B2NbTi [Amm2] was studied in anisotropic Eliashberg theory in PBEsol, where its T_c (aniso. Eliashberg) equals 0.0 K.